Relaxed structures from a DFT study of these cases:
- a Ge dangling bond (backed by three Ge) with N in place of the Ge near the interface of GeO2 on Ge(001)
- a Ge dangling bond (backed by three Ge) near the interface of GeO2 on Ge(001)

They can include metastable forms and reference structures, such as a clean host or a free molecule. Learned potentials proposed many of the starting structures, and made any amorphous part.

A periodic cell (Ge123H5NO63, charge -2), relaxed in r2SCAN:
192
Lattice="11.3532 0 0 0 11.3532 0 0.4811 -0.3806 28.5721" pbc="T T T"
O 1.361 0.954 0.024
O 5.117 4.725 0.124
O 5.799 0.57 0.615
O 8.6 8.272 0.795
O 3.23 2.799 0.851
H 11.193 5.416 1.026
Ge 2.302 7.729 1.065
Ge 9.828 9.478 1.306
Ge 7.201 1.387 1.353
Ge 2.151 1.529 1.51
Ge 4.288 4.058 1.547
Ge 10.233 4.353 1.553
Ge 7.355 7.295 1.677
N 4.266 9.62 2.101
Ge 0.332 8.368 2.541
Ge 2.915 5.773 2.607
Ge 8.674 11.23 2.65
Ge 0.292 2.739 2.773
Ge 3.379 11.03 2.8
Ge 5.929 2.831 2.882
Ge 5.609 8.703 2.88
Ge 8.726 5.678 2.975
Ge 10.127 1.308 4.098
Ge 1.585 9.88 4.096
Ge 4.55 1.323 4.249
Ge 1.642 4.27 4.152
Ge 4.412 6.983 4.174
Ge 10.27 7.102 4.196
Ge 7.278 9.935 4.215
Ge 7.315 4.218 4.314
Ge 8.758 2.734 5.605
Ge 3.061 2.801 5.552
Ge 0.241 5.625 5.636
Ge 5.842 5.625 5.648
Ge 2.99 8.439 5.553
Ge 8.751 8.49 5.561
Ge 0.18 11.274 5.556
Ge 5.944 -0.029 5.71
Ge 1.609 1.372 6.955
Ge 10.159 4.186 7.017
Ge 7.311 7.067 6.987
Ge 4.444 9.85 6.991
Ge 10.131 9.886 7.039
Ge 7.352 1.373 7.104
Ge 4.449 4.182 7.056
Ge 1.639 7.038 7.061
Ge 3.02 -0.061 8.377
Ge 0.222 2.767 8.434
Ge 8.707 5.62 8.394
Ge 0.193 8.446 8.448
Ge 5.877 8.452 8.428
Ge 8.74 -0.063 8.504
Ge 5.888 2.779 8.469
Ge 3.046 5.613 8.481
Ge 4.427 1.337 9.833
Ge 7.308 4.225 9.847
Ge 1.636 9.872 9.831
Ge 10.176 1.359 9.893
Ge 1.617 4.177 9.89
Ge 4.486 7.032 9.883
Ge 10.109 7.015 9.855
Ge 7.276 9.863 9.886
Ge 8.74 2.824 11.248
Ge 0.24 -0.097 11.282
Ge 5.804 -0.083 11.273
Ge 3.048 2.746 11.302
Ge 5.881 5.588 11.299
Ge 11.524 5.598 11.282
Ge 8.692 8.423 11.297
Ge 3.053 8.474 11.267
Ge 7.234 1.424 12.566
Ge 1.616 7.042 12.644
Ge 1.658 1.287 12.729
Ge 4.454 4.18 12.736
Ge 7.264 7.003 12.733
Ge 10.159 9.838 12.682
Ge 10.133 4.192 12.751
Ge 4.411 9.869 12.776
Ge 8.65 -0.009 13.885
Ge 0.237 2.708 14.093
Ge 5.882 2.743 14.142
Ge 2.986 5.622 14.088
Ge 0.249 8.409 14.141
Ge 8.703 5.628 14.17
Ge 5.805 8.396 14.153
Ge 3.018 -0.089 14.286
Ge 7.34 9.885 15.315
Ge 10.08 1.267 15.382
Ge 1.648 4.138 15.504
Ge 7.283 4.184 15.574
Ge 4.292 7.039 15.622
Ge 10.2 6.979 15.585
Ge 4.556 1.285 15.657
Ge 1.571 9.807 15.742
Ge 9.18 8.962 16.585
Ge 10.895 10.788 16.747
Ge 8.956 2.888 16.807
Ge 6.044 -0.221 16.912
Ge 3.363 3.049 16.916
Ge 11.369 5.269 16.913
Ge 5.652 5.467 16.884
Ge 2.955 8.41 17.281
O 10.133 4.076 17.351
O 4.489 4.285 17.552
H 6.92 0.61 17.846
O 6.432 6.407 18.185
O 8.389 8.85 18.188
O 8.439 2.136 18.34
H 0.602 5.635 18.257
O 10.76 0.186 18.371
O 2.573 2.424 18.377
Ge 4.714 9.711 18.384
O 2.096 7.46 18.595
O 10.673 7.528 19.3
O 3.956 11.059 19.251
O 6.677 3.829 19.574
O 5.507 8.713 19.636
Ge 9.183 8.399 19.675
O 1.081 9.781 19.663
Ge 6.357 7.189 19.751
Ge 0.946 8.041 19.797
Ge 8.189 2.958 19.853
Ge 11.037 10.81 19.927
Ge 2.583 2.913 20.051
O 9.567 3.958 20.189
O 3.798 4.132 20.342
O 1.061 3.688 20.36
O 7.958 7.445 20.455
O 9.694 9.84 20.539
Ge 5.469 4.367 20.742
Ge 3.931 0.183 20.92
O 5.622 6.098 20.921
O 11.421 0.741 21.002
O 2.806 1.507 21.058
O 7.989 1.868 21.205
O 5.55 0.683 21.343
Ge 10.938 3.882 21.267
O 1.2 7.668 21.48
O 10.885 5.478 21.905
O 3.454 10.163 21.871
Ge 6.517 1.873 22.17
O 5.851 3.499 22.215
O 10.723 2.795 22.605
O 5.645 8.374 22.58
Ge 11.181 1.112 22.697
Ge 0.398 6.718 22.738
Ge 4.351 9.426 23.176
O 9.908 0.113 23.283
O 10.418 7.518 23.585
O 1.24 0.892 23.702
O 3.387 2.704 23.666
O 1.705 6.134 23.732
O 7.675 6.403 23.681
O 6.868 1.473 23.812
Ge 6.082 7.146 23.786
O 4.657 6.092 23.933
H 3.917 3.396 24.08
O 3.159 8.531 24.077
O 4.935 10.772 24.127
Ge 3.13 6.829 24.519
Ge 9.215 6.678 24.59
O 7.854 10.311 24.626
Ge 6.46 0.016 24.702
Ge 2.08 2.104 24.659
Ge 9.43 -0.278 24.934
O 0.963 3.416 24.909
O 9.998 5.15 24.953
O 6.004 8.214 25.186
O 10.478 9.807 25.471
H 9.355 0.926 25.845
Ge 11.143 4.215 25.925
O 8.718 7.606 26.003
O 2.812 1.363 26.06
O 2.965 6.513 26.205
O 6.301 0.527 26.358
Ge 7.065 7.944 26.544
O 1.68 10.112 26.478
O 10.263 2.924 26.731
O 11.744 7.651 26.656
Ge 11.488 9.357 26.808
Ge 2.655 0.011 27.162
O 0.669 5.046 27.162
O 6.391 6.486 27.199
Ge 1.609 6.552 27.411
O 6.872 9.328 27.596
O 4.159 10.559 27.589
O 8.236 4.458 27.731
Ge 5.887 10.796 27.675
Ge 9.386 3.221 28.242
O 10.794 9.856 28.338
O 8.546 1.692 28.533
Ge 6.971 5.432 28.489

A periodic cell (Ge123H5NO63, charge -2), relaxed in r2SCAN:
192
Lattice="11.3532 0 0 0 11.3532 0 0.4811 -0.3806 28.5721" pbc="T T T"
O 1.34 0.973 0.016
O 5.122 4.694 0.135
O 5.808 0.477 0.641
O 8.592 8.26 0.82
O 3.224 2.786 0.892
H 11.187 5.402 1
Ge 2.599 7.997 1.246
Ge 7.197 1.364 1.338
Ge 9.858 9.445 1.296
Ge 2.114 1.527 1.515
Ge 10.224 4.343 1.53
Ge 4.281 4.06 1.566
Ge 7.35 7.26 1.671
N 4.023 9.388 2.104
Ge 2.949 5.813 2.633
Ge 0.384 8.37 2.556
Ge 8.682 11.21 2.63
Ge 0.274 2.747 2.78
Ge 3.276 10.978 2.795
Ge 5.918 2.801 2.876
Ge 5.559 8.611 2.869
Ge 8.73 5.658 2.976
Ge 10.116 1.296 4.099
Ge 1.645 4.28 4.143
Ge 4.534 1.265 4.215
Ge 10.278 7.096 4.186
Ge 1.534 9.877 4.171
Ge 7.232 9.922 4.165
Ge 7.309 4.193 4.31
Ge 4.425 6.938 4.255
Ge 3.048 2.767 5.524
Ge 8.717 8.473 5.526
Ge 0.149 -0.067 5.598
Ge 8.749 2.719 5.607
Ge 0.231 5.614 5.639
Ge 2.982 8.426 5.585
Ge 5.925 -0.057 5.703
Ge 5.862 5.588 5.687
Ge 1.601 1.37 6.97
Ge 10.15 4.172 7.019
Ge 7.316 7.056 7
Ge 4.436 9.836 7.008
Ge 10.09 9.866 7.033
Ge 7.335 1.353 7.093
Ge 4.434 4.143 7.052
Ge 1.623 7.02 7.074
Ge 3.009 -0.072 8.385
Ge 0.213 2.761 8.444
Ge 8.707 5.608 8.403
Ge 0.167 8.433 8.446
Ge 5.869 8.434 8.436
Ge 8.716 -0.08 8.506
Ge 5.874 2.754 8.47
Ge 3.034 5.586 8.48
Ge 4.414 1.322 9.843
Ge 7.295 4.21 9.842
Ge 1.616 9.859 9.828
Ge 10.161 1.344 9.889
Ge 1.605 4.166 9.901
Ge 4.472 7.011 9.882
Ge 10.1 7.002 9.866
Ge 7.26 9.848 9.895
Ge 8.727 2.811 11.246
Ge 0.224 -0.109 11.281
Ge 5.791 -0.097 11.282
Ge 3.035 2.734 11.308
Ge 5.869 5.572 11.299
Ge 11.515 5.589 11.292
Ge 8.68 8.41 11.302
Ge 3.036 8.457 11.263
Ge 7.222 1.413 12.567
Ge 1.641 1.276 12.729
Ge 4.441 4.169 12.739
Ge 1.604 7.032 12.652
Ge 7.251 6.989 12.733
Ge 10.147 9.826 12.685
Ge 10.119 4.179 12.752
Ge 4.394 9.854 12.774
Ge 8.638 -0.019 13.884
Ge 5.871 2.733 14.142
Ge 11.576 2.698 14.096
Ge 2.976 5.612 14.092
Ge 11.589 8.4 14.146
Ge 8.691 5.617 14.172
Ge 5.791 8.383 14.151
Ge 3.003 -0.1 14.284
Ge 7.327 9.875 15.309
Ge 10.064 1.258 15.382
Ge 1.634 4.129 15.505
Ge 7.27 4.174 15.573
Ge 4.28 7.031 15.623
Ge 10.186 6.97 15.59
Ge 4.543 1.276 15.652
Ge 1.556 9.801 15.742
Ge 9.165 8.956 16.585
Ge 10.882 10.783 16.75
Ge 8.939 2.877 16.809
Ge 3.352 3.04 16.914
Ge 11.355 5.259 16.916
Ge 5.642 5.46 16.883
Ge 6.032 11.124 16.904
O 10.12 4.063 17.346
Ge 2.946 8.409 17.276
O 4.479 4.277 17.546
H 6.912 0.605 17.831
O 6.427 6.401 18.18
O 8.372 8.858 18.187
O 8.417 2.126 18.34
H 0.586 5.621 18.262
O 10.74 0.188 18.371
O 2.566 2.415 18.375
Ge 4.703 9.711 18.381
O 2.081 7.456 18.581
O 3.954 11.063 19.247
O 10.66 7.537 19.272
O 6.665 3.826 19.575
O 5.498 8.71 19.626
O 1.071 9.784 19.636
Ge 6.35 7.188 19.744
Ge 9.173 8.402 19.669
Ge 0.931 8.045 19.78
Ge 8.175 2.952 19.855
Ge 11.03 10.811 19.926
Ge 2.574 2.914 20.048
O 9.56 3.944 20.173
O 1.052 3.689 20.346
O 3.789 4.133 20.335
O 7.952 7.443 20.448
O 9.69 9.838 20.539
Ge 5.458 4.369 20.743
Ge 3.923 0.184 20.917
O 5.616 6.1 20.916
O 11.418 0.737 21.004
O 2.798 1.507 21.054
O 7.976 1.87 21.214
O 5.54 0.685 21.345
Ge 10.929 3.886 21.254
O 1.178 7.685 21.463
O 10.867 5.492 21.865
O 3.446 10.163 21.863
Ge 6.502 1.877 22.175
O 5.839 3.504 22.216
O 10.724 2.804 22.597
O 5.652 8.388 22.557
Ge 11.177 1.12 22.699
Ge 0.39 6.715 22.717
Ge 4.344 9.416 23.165
O 9.893 0.133 23.281
O 7.679 6.401 23.649
O 10.415 7.514 23.573
O 1.236 0.899 23.704
O 3.384 2.707 23.656
O 1.713 6.104 23.665
Ge 6.082 7.133 23.741
O 6.837 1.479 23.821
O 4.662 6.074 23.858
O 3.152 8.504 24.044
H 3.906 3.412 24.058
O 4.914 10.757 24.136
Ge 3.132 6.794 24.474
Ge 9.213 6.667 24.573
O 7.834 10.318 24.619
Ge 6.436 0.014 24.701
Ge 2.078 2.116 24.657
Ge 9.409 -0.266 24.929
O 0.958 3.421 24.907
O 9.986 5.135 24.933
O 5.987 8.181 25.158
O 10.441 9.813 25.466
H 9.325 0.938 25.839
Ge 11.146 4.233 25.928
O 8.698 7.582 25.992
O 2.825 1.384 26.059
O 2.984 6.448 26.147
O 6.277 0.518 26.364
O 1.655 10.162 26.438
O 11.791 7.656 26.529
Ge 7.041 7.915 26.517
O 10.264 2.923 26.719
Ge 11.494 9.337 26.762
Ge 2.639 0.032 27.153
O 0.65 5.081 27.157
O 6.366 6.467 27.197
Ge 1.651 6.588 27.404
O 6.827 9.293 27.575
O 4.131 10.569 27.62
O 8.229 4.449 27.713
Ge 5.868 10.776 27.668
Ge 9.374 3.206 28.22
O 10.82 9.797 28.32
O 8.51 1.685 28.508
Ge 6.963 5.413 28.474

A periodic cell (Ge123H5NO63, charge -1, net moment 1 μB), relaxed in r2SCAN:
192
Lattice="11.3532 0 0 0 11.3532 0 0.4811 -0.3806 28.5721" pbc="T T T"
O 5.064 4.719 0.106
O 5.807 0.474 0.629
O 8.567 8.254 0.808
O 3.197 2.772 0.884
H 11.149 5.422 1.015
Ge 7.204 1.36 1.309
Ge 9.796 9.464 1.311
Ge 2.43 7.851 1.366
Ge 2.058 1.523 1.474
Ge 4.283 4.025 1.54
Ge 10.184 4.359 1.543
Ge 7.321 7.23 1.631
N 3.842 9.236 2.006
Ge 0.281 8.408 2.626
Ge 8.625 11.201 2.641
Ge 2.972 5.733 2.694
Ge 3.176 10.91 2.705
Ge 0.223 2.731 2.759
Ge 5.465 8.54 2.775
Ge 5.907 2.768 2.851
Ge 8.677 5.65 2.978
Ge 4.485 1.204 4.143
Ge 10.076 1.281 4.094
Ge 1.583 4.242 4.145
Ge 7.134 9.886 4.114
Ge 10.217 7.064 4.208
Ge 1.503 9.876 4.194
Ge 7.266 4.173 4.304
Ge 4.403 6.932 4.277
Ge 3.018 2.726 5.49
Ge 8.649 8.465 5.508
Ge 0.106 -0.07 5.601
Ge 8.712 2.705 5.601
Ge 0.192 5.593 5.646
Ge 2.946 8.412 5.595
Ge 5.833 5.566 5.693
Ge 5.869 11.272 5.672
Ge 1.572 1.357 6.964
Ge 4.394 4.112 7.033
Ge 10.112 4.151 7.021
Ge 7.282 7.039 7
Ge 4.402 9.824 7.009
Ge 10.041 9.851 7.017
Ge 7.29 1.328 7.067
Ge 1.586 7.001 7.073
Ge 2.978 -0.082 8.383
Ge 0.184 2.748 8.44
Ge 8.677 5.595 8.402
Ge 5.839 8.422 8.433
Ge 11.478 8.42 8.433
Ge 8.676 -0.093 8.492
Ge 5.841 2.733 8.454
Ge 3.001 5.561 8.469
Ge 4.387 1.31 9.839
Ge 7.262 4.191 9.83
Ge 1.581 9.845 9.815
Ge 10.127 1.328 9.877
Ge 1.576 4.15 9.898
Ge 4.443 6.991 9.869
Ge 10.07 6.989 9.863
Ge 7.232 9.835 9.891
Ge 8.699 2.799 11.238
Ge 3.008 8.444 11.248
Ge 0.195 -0.119 11.27
Ge 5.767 -0.106 11.277
Ge 3.012 2.724 11.305
Ge 5.844 5.558 11.289
Ge 11.49 5.578 11.285
Ge 8.655 8.4 11.299
Ge 7.197 1.403 12.566
Ge 1.583 7.02 12.642
Ge 1.617 1.263 12.72
Ge 4.419 4.16 12.735
Ge 10.095 4.167 12.743
Ge 7.228 6.974 12.726
Ge 10.126 9.817 12.678
Ge 4.372 9.841 12.763
Ge 8.623 -0.025 13.878
Ge 5.848 2.727 14.142
Ge 11.557 2.69 14.087
Ge 2.959 5.609 14.086
Ge 5.773 8.374 14.143
Ge 11.573 8.392 14.133
Ge 8.671 5.605 14.166
Ge 2.983 -0.111 14.274
Ge 7.315 9.865 15.299
Ge 10.051 1.25 15.379
Ge 1.619 4.122 15.495
Ge 4.518 1.268 15.65
Ge 7.255 4.164 15.574
Ge 4.267 7.026 15.621
Ge 10.171 6.965 15.575
Ge 1.546 9.786 15.732
Ge 9.158 8.952 16.576
Ge 10.878 10.774 16.739
Ge 8.932 2.872 16.808
Ge 3.331 3.038 16.918
Ge 11.343 5.259 16.903
Ge 5.632 5.459 16.883
Ge 6.028 11.126 16.887
O 10.1 4.075 17.335
Ge 2.944 8.409 17.278
O 4.477 4.263 17.535
H 6.911 0.615 17.805
H 0.578 5.627 18.246
O 6.403 6.414 18.178
O 8.382 8.851 18.185
O 10.775 0.173 18.363
O 8.442 2.129 18.352
O 2.521 2.461 18.386
Ge 4.708 9.72 18.374
O 2.086 7.45 18.581
O 3.983 -0.256 19.227
O 10.672 7.529 19.302
O 6.726 3.864 19.584
O 5.503 8.727 19.627
Ge 6.356 7.205 19.743
Ge 9.185 8.409 19.671
O 1.095 9.77 19.678
Ge 0.948 8.03 19.795
Ge 8.227 2.974 19.86
Ge 11.055 10.809 19.925
Ge 2.6 2.942 20.063
O 9.626 3.951 20.179
O 3.844 4.136 20.317
O 1.117 3.757 20.447
O 7.959 7.454 20.446
O 9.702 9.85 20.532
Ge 5.503 4.387 20.744
Ge 3.966 0.215 20.898
O 5.638 6.119 20.929
O 11.451 0.749 20.99
O 2.83 1.525 21.053
O 8.025 1.897 21.224
O 5.582 0.715 21.335
Ge 10.959 3.892 21.303
O 1.223 7.625 21.467
O 3.508 10.181 21.836
O 10.86 5.467 21.998
Ge 6.545 1.901 22.172
O 5.88 3.526 22.222
O 5.718 8.401 22.546
O 10.736 2.784 22.625
Ge 11.221 1.109 22.69
Ge 0.426 6.719 22.756
Ge 4.414 9.447 23.132
O 9.984 0.06 23.272
O 3.423 2.746 23.623
O 10.472 7.546 23.623
O 1.275 0.93 23.711
O 7.741 6.411 23.686
Ge 6.145 7.156 23.739
O 6.894 1.5 23.818
O 1.743 6.155 23.757
O 4.713 6.105 23.875
H 3.947 3.457 24.013
O 3.208 8.552 24.014
O 4.973 10.781 24.115
Ge 3.2 6.859 24.467
Ge 2.131 2.154 24.637
Ge 9.269 6.698 24.617
O 7.884 10.338 24.633
Ge 6.489 0.038 24.693
Ge 9.47 -0.269 24.922
O 1.042 3.477 24.943
O 10.09 5.21 25.057
O 6.036 8.215 25.147
O 10.444 9.788 25.528
H 9.424 0.962 25.801
O 2.893 1.398 26.021
Ge 11.271 4.293 25.998
O 8.728 7.596 26.038
O 3.099 6.612 26.177
O 6.307 0.524 26.36
O 1.67 10.178 26.433
Ge 7.06 7.924 26.522
O 0.471 7.691 26.723
O 10.385 2.988 26.787
Ge 11.512 9.393 26.83
Ge 2.664 0.063 27.118
O 0.865 5.117 27.21
O 6.367 6.463 27.161
Ge 1.783 6.66 27.396
O 6.82 9.286 27.596
O 4.137 10.588 27.617
Ge 5.876 10.779 27.649
O 8.182 4.388 27.668
Ge 9.375 3.214 28.219
Ge 6.944 5.389 28.427
O 10.825 9.856 28.378
O 1.798 0.633 28.523
O 8.557 1.662 28.49

A periodic cell (Ge123H5NO63, charge -1, net moment 1 μB), relaxed in r2SCAN:
192
Lattice="11.3532 0 0 0 11.3532 0 0.4811 -0.3806 28.5721" pbc="T T T"
O 5.079 4.742 0.1
O 5.804 0.559 0.617
O 3.217 2.786 0.844
O 8.583 8.27 0.787
H 11.18 5.432 1.031
Ge 2.141 7.569 1.196
Ge 7.213 1.385 1.329
Ge 9.782 9.499 1.304
Ge 2.12 1.52 1.479
Ge 4.303 4.024 1.522
Ge 10.214 4.364 1.549
Ge 7.333 7.278 1.644
N 4.193 9.559 1.99
Ge 0.252 8.41 2.598
Ge 2.957 5.702 2.667
Ge 3.329 10.99 2.743
Ge 8.643 11.232 2.656
Ge 0.267 2.729 2.753
Ge 5.558 8.666 2.821
Ge 5.935 2.81 2.863
Ge 8.697 5.676 2.967
Ge 10.109 1.303 4.093
Ge 1.574 9.883 4.112
Ge 4.533 1.282 4.202
Ge 1.6 4.24 4.163
Ge 4.408 6.985 4.196
Ge 10.229 7.079 4.216
Ge 7.218 9.921 4.182
Ge 7.297 4.21 4.308
Ge 3.05 2.767 5.529
Ge 8.705 8.487 5.547
Ge 8.74 2.727 5.601
Ge 0.22 5.615 5.645
Ge 2.97 8.431 5.565
Ge 0.157 11.274 5.559
Ge 5.913 -0.043 5.698
Ge 5.83 5.611 5.652
Ge 1.594 1.361 6.953
Ge 4.429 4.159 7.041
Ge 10.137 4.173 7.02
Ge 7.293 7.057 6.99
Ge 4.426 9.843 6.995
Ge 10.101 9.877 7.025
Ge 7.329 1.36 7.089
Ge 1.619 7.026 7.065
Ge 3.004 -0.068 8.379
Ge 0.209 2.758 8.432
Ge 8.691 5.613 8.395
Ge 0.165 8.437 8.44
Ge 5.861 8.444 8.428
Ge 8.719 -0.072 8.495
Ge 5.871 2.765 8.46
Ge 3.028 5.592 8.473
Ge 4.413 1.33 9.832
Ge 7.29 4.214 9.84
Ge 1.613 9.862 9.823
Ge 10.158 1.348 9.885
Ge 1.602 4.165 9.89
Ge 4.47 7.016 9.874
Ge 10.092 7.007 9.855
Ge 7.262 9.854 9.884
Ge 8.725 2.815 11.242
Ge 0.223 -0.104 11.276
Ge 5.793 -0.089 11.271
Ge 3.036 2.739 11.302
Ge 5.868 5.579 11.294
Ge 11.51 5.589 11.277
Ge 8.679 8.416 11.296
Ge 3.037 8.462 11.255
Ge 7.222 1.416 12.567
Ge 1.604 7.031 12.637
Ge 1.644 1.278 12.723
Ge 4.443 4.174 12.735
Ge 10.12 4.182 12.745
Ge 7.251 6.993 12.729
Ge 10.148 9.831 12.679
Ge 4.399 9.859 12.766
Ge 8.642 -0.014 13.883
Ge 5.872 2.738 14.143
Ge 11.579 2.701 14.088
Ge 2.978 5.619 14.085
Ge 0.242 8.403 14.132
Ge 5.794 8.388 14.148
Ge 8.692 5.618 14.166
Ge 3.007 -0.098 14.279
Ge 7.333 9.877 15.309
Ge 10.071 1.262 15.381
Ge 1.64 4.132 15.496
Ge 7.276 4.177 15.576
Ge 4.283 7.035 15.622
Ge 10.193 6.974 15.573
Ge 4.543 1.279 15.654
Ge 1.566 9.795 15.735
Ge 9.175 8.955 16.578
Ge 10.893 10.779 16.738
Ge 8.954 2.885 16.811
Ge 6.043 -0.221 16.902
Ge 3.351 3.045 16.917
Ge 11.364 5.268 16.904
Ge 5.647 5.465 16.884
O 10.124 4.083 17.346
Ge 2.956 8.411 17.286
O 4.489 4.274 17.542
H 6.923 0.619 17.824
H 0.602 5.642 18.243
O 6.415 6.415 18.184
O 8.398 8.838 18.185
O 10.782 0.173 18.364
O 8.455 2.139 18.351
O 2.546 2.449 18.38
Ge 4.719 9.718 18.384
O 2.1 7.457 18.596
O 3.978 11.082 19.241
O 10.683 7.52 19.323
O 6.709 3.851 19.581
O 5.512 8.725 19.637
Ge 9.191 8.399 19.676
O 1.096 9.771 19.69
Ge 6.36 7.199 19.751
Ge 0.958 8.03 19.809
Ge 8.217 2.974 19.861
Ge 11.051 10.806 19.924
Ge 2.594 2.931 20.057
O 9.601 3.967 20.197
O 3.827 4.134 20.331
O 1.093 3.728 20.412
O 7.963 7.449 20.454
O 9.7 9.846 20.532
Ge 5.492 4.379 20.744
Ge 3.954 0.205 20.91
O 5.632 6.111 20.93
O 11.436 0.748 20.989
O 2.818 1.518 21.055
O 8.014 1.887 21.217
O 5.57 0.705 21.346
Ge 10.954 3.887 21.295
O 1.233 7.628 21.485
O 3.486 10.179 21.857
O 10.885 5.46 21.992
Ge 6.539 1.892 22.174
O 5.871 3.517 22.222
O 10.731 2.783 22.622
O 5.678 8.385 22.575
Ge 11.201 1.104 22.687
Ge 0.418 6.723 22.764
Ge 4.389 9.451 23.159
O 9.954 0.068 23.271
O 3.411 2.714 23.639
O 10.446 7.541 23.612
O 1.253 0.905 23.709
O 7.705 6.411 23.704
O 6.898 1.491 23.817
O 1.712 6.177 23.807
Ge 6.114 7.163 23.785
H 3.939 3.416 24.04
O 4.68 6.116 23.952
O 3.189 8.569 24.066
O 4.966 10.79 24.122
Ge 3.167 6.879 24.522
Ge 2.11 2.122 24.64
Ge 9.243 6.699 24.611
O 7.879 10.326 24.64
Ge 6.487 0.034 24.702
Ge 9.462 -0.276 24.924
O 1.021 3.454 24.924
O 10.056 5.197 25.026
O 6.03 8.239 25.18
O 10.477 9.796 25.504
H 9.415 0.945 25.816
O 2.848 1.371 26.036
Ge 11.219 4.253 25.954
O 8.735 7.615 26.029
O 3.032 6.633 26.237
O 6.315 0.53 26.363
Ge 7.076 7.953 26.542
O 1.69 10.114 26.477
O 10.34 2.963 26.763
O 11.75 7.678 26.79
Ge 11.494 9.397 26.845
Ge 2.67 0.028 27.136
O 0.796 5.07 27.186
O 6.389 6.485 27.172
Ge 1.677 6.6 27.4
O 6.866 9.32 27.614
O 4.159 10.573 27.598
O 8.209 4.423 27.701
Ge 5.891 10.794 27.669
Ge 9.389 3.227 28.231
O 10.79 9.902 28.368
O 8.578 1.68 28.516
Ge 6.958 5.42 28.45
O 1.825 0.595 28.554
